Computed values

underdense amorphous InGaZnO4 of density 5.53 g/cm³, O atom (neighbours Ga at 1.85 Å (which has 4 O), Zn at 1.92 Å (4 O), In at 2.14 Å (5 O), Zn at 2.42 Å (3 O); 2.54 Å from the defect) at an O vacancy (charge 0; the missing O was bonded to 1 Ga and 2 Zn; nearest metals Zn at 1.7 Å, Ga at 1.9 Å, Zn at 2.5 Å, Zn at 3.3 Å and Ga at 3.8 Å), convolved with a 1 eV broadening function, energies calibrated on the observed peak of ZnO by r²SCAN with a full core hole (remark: not checked against measurements; a learned potential made the glass; it may ionize in a larger cell) -> O K-edge absorption cross section at the 1st of 4 peaks 1.10 Mb, peak absorption cross section at the oxygen K edge (2nd peak out of 4) 1.11 Mb, O K-edge XAS peak height (absolute cross section, 3rd of 4 peaks) 0.65 Mb, O K-edge NEXAFS peak height (absolute cross section, 4th of 4 peaks) 0.43 Mb